In4AsSe3 (space group I4/mmm, No. 139) / r²SCAN+rVV10 / worst-axis ρ0λ: 15.5 ×10⁻¹⁶ Ω m²
CuPtYCa (space group Amm2, No. 38) / DFT (r2SCAN) (remark: metallic, and in good metals electrons carry most of the heat) / bulk-to-shear modulus ratio: 2.51 / P-wave velocity VP: 3.83 km s⁻¹ / shear wave velocity: 1.96 km s⁻¹ / Debye sound velocity vD: 2.19 km s⁻¹ / Debye temperature θD: 231 K / minimum phonon thermal conductivity: 0.54 W/m·K
AuMgSr (space group Pnma, No. 62) / DFT (r2SCAN) / shear modulus: 17.5 GPa / elastic modulus (E): 46.4 GPa / transverse contraction ratio: 0.32 / crystallographic density Dx: 6.50 g/cm³ / bulk modulus B: 43.5 GPa / universal anisotropic index: 0.69
NbIr2Ba3O9 (space group P63/mmc, No. 194) / DFT (r2SCAN) / C11: 246 GPa / C12: 99.2 GPa / C13: 110 GPa / C33: 266 GPa / C44: 58.6 GPa